* MgSnO3 in Imma: PBEsol formation energy per atom -2.04 eV per atom
* potassium rubidium bismuth sulfide (KRbBi<sub>2</sub>S<sub>4</sub>) in #5: HSE06 formation energy per atom -0.80 eV per atom
* lanthanum scandium sulfide (La<sub>3</sub>ScS<sub>6</sub>) in #156: r2SCAN+SOC formation energy per atom -2.32 eV per atom
* Mg2 S2 Se1 Te2 Zn3 in #8: PBEsol+D3(BJ) formation energy per atom -0.72 eV per atom
* ScGaAl2N4 in Pmm2: r2SCAN formation energy per atom -1.40 eV per atom
* yttrium iridium silicide (Y<sub>2</sub>IrSi) in #38: PBEsol formation energy per atom -0.87 eV per atom
* intermetallic TaCuAl<sub>4</sub> in #123: MACE-MPA-0 (machine-learned potential) formation energy per atom 0.03 eV per atom
* intermetallic Sr<sub>2</sub>SnBi<sub>2</sub> in #36: PBEsol+D3 (remark: doubtful: it includes the strain energy of another functional's geometry) formation energy per atom -0.68 eV per atom
* SnS2 in R-3m: HSE06+D3(BJ) (remark: doubtful: it includes the strain energy of another functional's geometry) formation energy per atom -0.62 eV per atom; vs measured: SnS2 (P-3m1): formation enthalpy -40 kcal/mol, or -0.578 eV/atom (298 K)
* B1 K3 P2 in #15: WC formation energy per atom -0.38 eV per atom
* intermetallic Ti<sub>4</sub>CoCuAl<sub>4</sub> in #38: SevenNet-l3i5 (machine-learned potential) formation energy per atom -0.42 eV per atom
* S1 Se3 Si1 Sn1 in #156: RPA@r2SCAN formation energy per atom -0.44 eV per atom